DFT results

[r²SCAN] Ca3In2O6 (#26), neutral point defect V_O: change in total cell magnetization due to one vacancy = 0.00 μB
[r2SCAN+rVV10] Sc2Co3Al (#166) (remark: the magnetic order is undecided): total magnetic moment per atom = 0.00 Bohr magnetons per atom
[HSE06] KCd(NO2)3 (R3): computed energy band gap = 4.08 eV
[PBEsol] Ta3B2(101) surface (#127): surface energy σ = 3.83 J m-2